Calculations on TaGeSe2 (space group P63/mmc) with hybrid DFT (HSE06) yield a formation energy of -0.51 eV per atom.
With SevenNet-0+D3(BJ) (machine-learned potential), we obtain for MgCdHg$_2$Se$_4$ (space group R3m) (R3m-ordered, unlike-pair fraction 30%) an energy relative to the R3m order with 20% unlike pairs of 3.475 meV/atom.
With HSE12s, we obtain for AlNiO3 (space group R3c) (on the lattice of TiNiO3) a calculated band gap of 0.00 eV.
Calculations on MnFe$_3$Ga$_4$ (space group P4/mmm) with DFT (PBEsol) yield a density of 8.778 g/cm³, a mean distance to the nearest neighbour of 2.471 Å, a lattice constant a of 2.860 Å, a lattice constant c of 11.59 Å and a mean distance from the Ga site to its first shell of neighbours of 2.636 Å.
With DFT (r2SCAN), we obtain for Al$_7$P$_2$As$_3$Sb$_2$ (space group Cm) (keeping the Ga$_7$P$_2$As$_3$Sb$_2$ lattice) a calculated band gap of 0.96 eV.
Calculations on Co8Pt3 (space group C2/m) with SevenNet-0 (machine-learned potential) (remark: without LO-TO splitting) yield a highest zone-center phonon frequency of 203 cm⁻¹.
Calculations on Zr$_3$TaSi$_4$C$_8$ (space group P1) with TM (remark: doubtful: it includes the strain energy of another functional's geometry) yield a formation energy of -0.10 eV per atom.
With DFT (r2SCAN), we obtain for Ge$_6$Se$_5$Te (space group C2/m) (-1.5% uniaxial strain parallel to [100]) a volume of 23.3 Å³ per atom.
With PET-MAD-S 1.6+D3(BJ) (machine-learned potential), we obtain for Na4ZnBi2 (space group R-3m) a volume of 32.3 Å³ per atom.
Calculations on VHf$_2$SeS$_5$ (space group Cm) (3 GPa) with DFT (PBEsol) yield a calculated band gap of 0.00 eV.
With DFT (PBEsol), we obtain for V$_3$Co$_2$ (space group C2/c) a volume of 11.7 Å³ per atom.
Calculations on YGaO$_3$ (space group Pm$\bar{3}$m) with WC yield a calculated band gap of 2.73 eV.
With DFT (r2SCAN), we obtain for Pd$_3$PtCu$_4$ (space group P4/mmm) (P4/mmm-ordered, unlike-pair fraction 50%) a volume of 13.3 Å³ per atom.
With DFT (r2SCAN), we obtain for Ir$_3$Au (space group I4/mmm) a calculated band gap of 0.00 eV.
With MACE-MPA-0 (machine-learned potential), we obtain for V4Mo3 (space group R-3m) a shear modulus (Hill average) of 65.58 GPa, a Young's modulus (Hill average) of 181.3 GPa, an elastic constant C11 of 329.9 GPa, an elastic constant C12 of 197.7 GPa, an elastic constant C13 of 229.6 GPa and an elastic constant C33 of 336.4 GPa.
Calculations on Mg$_6$RuS$_6$O$_2$ (space group I4/mmm) with TM yield a largest spin moment on one atom of 1.465 μB.
With DFT (PBEsol), we obtain for Al$_5$PAs$_3$Sb (space group C222) (C2-ordered, unlike-pair fraction 40%) a hole mass (harmonic mean over directions) of 0.249 m_e, a shear modulus (Hill average) of 37.84 GPa, a Young's modulus (Hill average) of 96.18 GPa, a highest zone-centre vibration of the computed cell of 412.9 cm⁻¹, a Poisson's ratio (Hill average) of 0.271 and a Vickers hardness (empirical estimate) of 5.714 GPa.
With DFT (PBEsol), we obtain for VNi$_6$Ge$_6$ (space group P6/mmm) (keeping the HfNi$_6$Ge$_6$ lattice) a mean distance to the nearest neighbour of 2.448 Å and a mean distance from the V site to its 20 nearest neighbours of 3.029 Å.
With r2SCAN+D3(BJ), we obtain for Hf$_2$SnS$_4$Se$_2$ (space group P3m1) (2 GPa) a mean electron effective mass of 0.48 electron masses.
Calculations on In4Ga2Se5S (space group P3m1) (-2.4% uniaxial strain along [1-100]) with rev-vdW-DF2 yield a calculated band gap of 0.37 eV.
Calculations on Pb2TeSe6 (space group P-31m) with r2SCAN+D3(BJ) yield a volume of 25.8 Å³ per atom.
With DFT (PBEsol), we obtain for Ta2VWN4 (space group P3m1) a volume of 9.9 Å³ per atom.
Calculations on α-O (uniaxial [010] strain of +2%, laterally clamped) with rVV10 yield a largest spin moment on one atom of 0.645 μB.
Calculations on W$_2$MoTe$_6$ (space group P$\bar{6}$m2) with DFT (LDA) yield a formation energy of -0.17 eV per atom.